We ran ωB97M-V//ωB97X-D3(BJ) on the ligand redistribution Al(C₂H₅)₃(g) + AlH₃(g) → AlH(C₂H₅)₂(g) + AlH₂(C₂H₅)(g) (remark: not checked against measurements) and found that its ΔH_TS (298 K, singlet, step 2 of 2, vs. separated reactants) is -62.1 kJ mol⁻¹.

When the gas-phase silylation RhCp(CO)2 + SiH4 → Rh(SiH3)(CO)2 + CpH is calculated with ωB97M-V//ωB97X-D3(BJ) (remark: not checked against measurements; a lower saddle may exist), the ΔH_TS (298 K, singlet, step 2 of 2, vs. separated reactants) is 137.8 kJ mol⁻¹.

We ran ωB97M-V//ωB97X-D3(BJ) on the ligand redistribution CuCl(g) + AlH(CH₃)₂(g) → CuH(g) + Al(CH₃)₂Cl(g) (remark: not checked against measurements) and found that its ΔH_TS (298 K, singlet, step 1 of 2, vs. separated reactants) is -128.2 kJ mol⁻¹.

When the gas-phase abstraction pathway from HfI₄ + CH₃ to HfI₃ + CH₃I is calculated with ωB97M-V//ωB97X-D3(BJ) (remark: this method missed its lab check on activation energies; the saddle lies below the separated products; part of the path wasn't followed, so the barrier may be higher; strong spin-orbit coupling is left out), the transition-state enthalpy at 298 K (relative to the separated reactants, doublet path) is 58.2 kJ/mol.

When the gas-phase silylation Rh(C2H4)2(acac) + Si2H6 → Rh(C2H4)2(SiH3) + SiH3OC(CH3)(CHC(CH3)(O)) (acac: acetylacetonate) is calculated with r2SCAN-D4//ωB97X-D3(BJ) (remark: not checked against measurements; a far lower saddle may exist), the ΔH_TS (298 K, singlet, step 2 of 2, vs. separated reactants) is 39.4 kJ mol⁻¹.

When the gas-phase silylation SiH3N(CH3)2 + SiHCl3 → SiH3SiCl3 + HN(CH3)2 is calculated with ωB97M-V//ωB97X-D3(BJ) (remark: not checked against measurements; DFT didn't confirm the whole path), the ΔH_TS (298 K, singlet, step 1 of 2, vs. separated reactants) is 110.5 kJ mol⁻¹.

We ran PBE0-D3(BJ)//ωB97X-D3(BJ) on gas-phase ligand exchange between Rh(CH₂CHCH₂)₃ and SiH₃N(CH₃)₂ to give Rh(CH₂CHCH₂)₂(N(CH₃)₂) and SiH₃CH₂CHCH₂ (remark: not checked against measurements) and found that its ΔH_TS (298 K, singlet, step 2 of 2, vs. separated reactants) is 121.8 kJ mol⁻¹.

We ran PBE0-D3(BJ)//ωB97X-D3(BJ) on the gas-phase ligand exchange MoH2Cp2 + AlCl3 → MoH2CpCl + AlCpCl2 (remark: not checked against measurements) and found that its ΔH_TS (298 K, singlet, step 2 of 2, vs. separated reactants) is 89.2 kJ mol⁻¹.

When the gas-phase ligand exchange Ir(acac)(CO)2 + AlCl3 → IrCl(CO)2 + Al(acac)Cl2 (acac: acetylacetonate) is calculated with r2SCAN-D4//ωB97X-D3(BJ) (remark: not checked against measurements), the ΔH_TS (298 K, singlet, step 2 of 2, vs. separated reactants) is -125.1 kJ mol⁻¹.

We ran ωB97M-V//ωB97X-D3(BJ) on the gas-phase abstraction pathway from MoO₂I₂ + CH₃ to MoO₂I + CH₃I (remark: this method missed its lab check on activation energies; the saddle lies below the separated products; part of the path wasn't followed, so the barrier may be higher) and found that its transition-state enthalpy at 298 K (relative to the separated reactants, doublet path) is 24.7 kJ/mol.

When the gas-phase reaction Si(OCH3)3(CH2CH2CH3) + Si(NH2)4 → Si(NH2)(OCH3)2(CH2CH2CH3) + Si(NH2)3(OCH3) (second reactant: a molecular model of an amino group; surface modeled: silicon nitride) is calculated with ωB97M-V//ωB97X-D3(BJ) (remark: not checked against measurements; a lower saddle may exist), the ΔH_TS (298 K, singlet, step 2 of 2, vs. separated reactants) is 67.6 kJ mol⁻¹.

When the gas-phase protolysis CoCp2 + HI → CoCpI + CpH is calculated with PBE0-D3(BJ)//ωB97X-D3(BJ) (remark: the same calculation in ωB97M-V missed its lab check on activation energies), the transition-state enthalpy at 298 K (relative to the separated reactants, doublet path, step 1 of 2) is 34.4 kJ/mol.

When the gas-phase silylation reaction Pt(CH₂CHCH₂)₂ + Si₂H₆ → Pt(CH₂CHCH₂)(SiH₃) + SiH₃CH₂CHCH₂ is calculated with ωB97M-V//ωB97X-D3(BJ) (remark: not checked against measurements), the ΔH_TS (298 K, singlet, step 2 of 2, vs. separated reactants) is 2.9 kJ mol⁻¹.

We ran r2SCAN-D4//ωB97X-D3(BJ) on the gas-phase reaction between MoO₂I₂ and SiCl₂ yielding the insertion product MoO₂(SiCl₂I)I (remark: the same calculation in ωB97M-V missed its lab check on activation energies; a lower saddle may exist) and found that its ΔH_TS (298 K, singlet, step 2 of 2, vs. separated reactants) is -85.2 kJ mol⁻¹.

We ran r2SCAN-D4//ωB97X-D3(BJ) on the gas-phase ligand exchange Ru(EtCp)2 + AlCl3 → Ru(EtCp)Cl + Al(EtCp)Cl2 (remark: not checked against measurements) and found that its ΔH_TS (298 K, singlet, step 1 of 2, vs. separated reactants) is 32.9 kJ mol⁻¹.

When the gas-phase ligand exchange Ru(Me-amd)2(CO)2 + Si2H6 → RuH(Me-amd)(CO)2 + CH3NC(CH3)N(CH3)SiH2SiH3 (Me-amd: N,N'-dimethylacetamidinate) is calculated with ωB97M-V//ωB97X-D3(BJ) (remark: not checked against measurements), the ΔH_TS (298 K, singlet, step 1 of 2, vs. separated reactants) is 57.2 kJ mol⁻¹.